When LiCrPBr (P3m1) is calculated with SevenNet-l3i5 (machine-learned potential), the minimum optical phonon frequency ω_min at the Γ point (imaginary modes negative) is 107.1 1/cm.
We ran MACE-MPA-0+D3(BJ) (machine-learned potential) on ZrSnS4 (P2/m, No. 10) and found that its minimum optical phonon frequency ω_min at the Γ point (imaginary modes negative) is 61.31 1/cm.
When HfTiGe2Si2 (C2) is calculated with PET-OMat-S (machine-learned potential), the minimum optical phonon frequency ω_min at the Γ point (imaginary modes negative) is 114.4 1/cm.
When Fe3CoPtNi (P3m1, No. 156) is calculated with EAM (force field), the minimum optical phonon frequency ω_min at the Γ point (imaginary modes negative) is 125.7 1/cm.
We ran PET-OMat-S (machine-learned potential) on CaMgGe2Si2 (R3m, No. 160) and found that its minimum optical phonon frequency ω_min at the Γ point (imaginary modes negative) is 86.88 1/cm.
We ran PET-OMAD-S (machine-learned potential) on ScPdZnAl (F-43m, No. 216) and found that its minimum optical phonon frequency ω_min at the Γ point (imaginary modes negative) is 107.5 1/cm.
We ran PET-OMat-S (machine-learned potential) on MnFe2Co (Cmmm, No. 65) and found that its minimum optical phonon frequency ω_min at the Γ point (imaginary modes negative) is 99.14 1/cm.
We ran PBEsol on TiMoAlC (P-3m1, No. 164) and found that its minimum optical phonon frequency ω_min at the Γ point (imaginary modes negative) is 94.73 1/cm.
We ran SevenNet-l3i5 (machine-learned potential) on MnVO4 (Cmmm, No. 65) and found that its minimum optical phonon frequency ω_min at the Γ point (imaginary modes negative) is 141.6 1/cm.
When TaNbC (P3m1) is calculated with PET-OMAD-S (machine-learned potential), the minimum optical phonon frequency ω_min at the Γ point (imaginary modes negative) is 139.4 1/cm.
When In6As5Sb (Cm, No. 8) is calculated with PET-OMAD-S (machine-learned potential), the minimum optical phonon frequency ω_min at the Γ point (imaginary modes negative) is 39.58 1/cm.
We ran PBEsol on Zn5S4Te (I-4m2, No. 119) and found that its minimum optical phonon frequency ω_min at the Γ point (imaginary modes negative) is 48.38 1/cm.
We ran PET-MAD-S 1.6+D3(BJ) (machine-learned potential) on InGa2Al2As5 (R3m, No. 160) and found that its minimum optical phonon frequency ω_min at the Γ point (imaginary modes negative) is 39.63 1/cm.
When Y2AlSnGe2 (C2/m, No. 12) is calculated with PET-MAD-S 1.6 (machine-learned potential), the minimum optical phonon frequency ω_min at the Γ point (imaginary modes negative) is 58.77 1/cm.
When ZrTiN (Pmn21, No. 31) is calculated with LDA, the minimum optical phonon frequency ω_min at the Γ point (imaginary modes negative) is 61.42 1/cm.
When GaAl4P3As2 (Imm2, No. 44) is calculated with PBE, the minimum optical phonon frequency ω_min at the Γ point (imaginary modes negative) is 81.89 1/cm.
We ran r²SCAN+D3(BJ) on WMoSSe3 (Pmn21, No. 31) and found that its minimum optical phonon frequency ω_min at the Γ point (imaginary modes negative) is 24.31 1/cm.
When FeNiGe2 (Pmn21, No. 31) is calculated with PET-OMat-S (machine-learned potential), the minimum optical phonon frequency ω_min at the Γ point (imaginary modes negative) is 106.8 1/cm.
When Al2PbGeI2 (P3m1, No. 156) is calculated with PBE+D3, the minimum optical phonon frequency ω_min at the Γ point (imaginary modes negative) is 38.25 1/cm.
When YNbN2S (P-6m2, No. 187) is calculated with PBEsol, the minimum optical phonon frequency ω_min at the Γ point (imaginary modes negative) is 74.32 1/cm.
We ran PET-MAD-S 1.6+D3(BJ) (machine-learned potential) on Bi2Sb2SeTe5 (C2/m, No. 12) and found that its minimum optical phonon frequency ω_min at the Γ point (imaginary modes negative) is 38.03 1/cm.
When GaAl4P5 (Imm2, No. 44) is calculated with PBE, the minimum optical phonon frequency ω_min at the Γ point (imaginary modes negative) is 92.43 1/cm.
We ran AM05 on In4GaPAs4 (I-4m2, No. 119) and found that its minimum optical phonon frequency ω_min at the Γ point (imaginary modes negative) is 44.87 1/cm.
When MoSeTe (R3m, No. 160) is calculated with PBE+D3(BJ), the minimum optical phonon frequency ω_min at the Γ point (imaginary modes negative) is 139.4 1/cm.